First-principles data

## the Σ29 (423)[11-2] symmetric tilt grain boundary in L12 Al3Sc
r²SCAN results
remark: not checked against measurements
work of separation: 2.06 J/m2

## amorphous SiO2 surface with an OH density of 4.1 nm⁻², reaction [C11H19O2]* + Mo(CO)6 → [C11H19O2]Mo(CO)5* + CO at a full inhibitor layer of 2,2,6,6-tetramethyl-3,5-heptanedione (enol) (bound by Hthd + OH* → C11H19O2* + H2O; 1.4 per nm²), cell footprint 1.45 nm²
ωB97M-V//r²SCAN+rVV10 results
remark: not checked against measurements; one patch of a glass that a learned potential made; the reference layer relaxed to a lower form; the slab has a lower form
ΔE, separated reactants → adsorbed products: 0.76 eV
energy of the separated products relative to the separated reactants: 0.93 eV

## NbSi2 (10-10) surface [P6422], outer planes as cut: Si/Nb2/Si/Si2 at depths of 0.0/0.8/1.5/2.2 Å
rev-vdW-DF2 results
remark: not checked against measurements
surface formation energy (at mid-range chemical potentials): 2.73 J/m2
surface formation energy (Si-poor limit): 2.64 J/m2
surface formation energy (Si-rich limit): 2.82 J/m2

## amorphous In-Ga-Zn-O (In:Ga:Zn = 5:1:6), In atom (neighbours O at 2.12, 2.13, 2.15, 2.16 and 2.20 Å; nearest metal Zn at 3.05 Å; 2.19 Å from the defect) at an O vacancy (charge +2; the missing O was bonded to 1 In, 1 Ga and 2 Zn; nearest metals In at 2.2 Å, Zn at 2.6 Å, Zn at 2.8 Å, Ga at 2.9 Å and Zn at 3.0 Å)
r²SCAN results
remark: not checked against measurements; a learned potential made the glass; the structure isn't a minimum in HSE06; without the cell's charged background, about 0.2 eV higher per unit of positive charge; with the core hole its sign may differ
In 1s BE shift (initial state only) vs. mean In BE of the defect-free film: 0.61 eV
In 1s BE shift (initial state only, same atom, defective minus pristine): 0.69 eV

## the reaction SiBrI3* → SiBrI2* + I* on Si-terminated C54-TiSi2(111)
harmonic transition-state theory on RPBE//rev-vdW-DF2 results
remark: the reactant is unbound in this method, so this means little
log₁₀ of the forward rate constant kf (s⁻¹) at 200 °C: 10.1
log₁₀ of the forward rate constant kf (s⁻¹) at 300 °C: 10.6
log₁₀ of the forward rate constant kf (s⁻¹) at 400 °C: 10.9

## substitutional F at one Se site next to a vacant Se site in the same Se plane of freestanding single-layer 2H-WSe2
rev-vdW-DF2 results
remark: the same atoms are lower as another defect; a lower bound, as the guest's own compounds aren't counted; not checked against measurements
neutral-state formation energy, W-rich, relative to F2 gas for F: 0.62 eV
neutral-state formation energy, Se-rich, relative to F2 gas for F: 2.10 eV

## O vacancy with one extra H atom near the interface between (001)-oriented bixbyite In2O3 and an amorphous Al2O3 overlayer, 4.7 Å deep in bixbyite-phase In2O3, relative to interface 1
HISS results
remark: one site in one model; not checked against measurements
dissociation energy for release of a free H atom, defect charge q = +1 in both initial and final states: 3.08 eV
H binding energy Eb (free-atom reference, positive if bound, EF at the bixbyite In2O3 CBM): 2.92 eV

## PO adsorbed on CsCl-type RuSi(110) with Ru/Si termination
rev-vdW-DF2 results
remark: this method missed its lab check
formation energy (gas-phase references: H2O, PH3, H2): -1.00 eV

## monoclinic HfO2, F–H defect pair (F_O–H_i), at the O site with 3 Hf neighbors (average distance 2.08 Å), spin moment 0 μB in the +2 charge state and 1 μB in the +1 charge state
HISS results
remark: one charge is never the lowest (negative U); the pair isn't bound at some charges; such values missed their lab check
vertical photoionisation energy for electron release from charge state +1: 1.65 eV

## alpha-Ge, vacancy–O defect pair (V_Ge–O_i), most favourable atomic arrangement for each defect charge
r²SCAN results
relaxation volume for q = -1, EF at the VBM: -10.7 Å3
relaxation volume at charge -1, Fermi level at the bottom of the conduction band: -18.1 Å3
biaxial strain coefficient of the defect formation energy ((001) plane, tensile positive), lowest value over all orientations, charge state -1, Fermi energy at the valence-band edge: -3 meV/%
upper bound over defect orientations of the formation energy change per unit tensile biaxial strain in the (001) plane, charge -1, Fermi level at VBM: 192 meV/%
minimum ∂E_form/∂ε over orientations, uniaxial tension along [110] with lateral relaxation, charge state -1, Fermi level at Ev: -1 meV/%
formation energy change per unit tensile strain under [110] uniaxial stress, highest value over orientations, q = -1, EF at the valence band maximum: 132 meV/%

## NiSi(010) surface step SiH4(ad) → SiH3(ad) + H(ad) (Ni/Si-terminated, cell edges b < a < c)
harmonic transition-state theory on r²SCAN+rVV10//rev-vdW-DF2 results
remark: the same calculation in rev-vdW-DF2 missed its lab check on barriers; a pose with a barely broken bond is lower
log10 kb (s⁻¹ per site, unit coverages) at 300 °C: 5.9

## reaction Mo((CH3)3CN)2(N(CH3)2)2* → Mo((CH3)3CN)(N(CH3)2)2* + (CH3)3CN* on Si-terminated tetragonal MoSi2(112) precovered with 15.7 Si per nm², 1.65 nm² of surface per periodic cell
harmonic transition-state theory on RPBE//rev-vdW-DF2 results
remark: the surface itself rearranges; the layer rearranges into a lower form than its reference; the search may have missed a lower arrangement of the layer; the layer is metastable; only an estimate, as no saddle converged; may be too fast, as any rise to the separated fragments isn't counted
log₁₀ of the forward rate constant kf (s⁻¹) at 200 °C: -6.1
log₁₀ of the forward rate constant kf (s⁻¹) at 300 °C: -3.0
log₁₀ of the forward rate constant kf (s⁻¹) at 400 °C: -0.7
log₁₀ of the surface reaction probability per collision from the gas phase at 300 °C: -22.2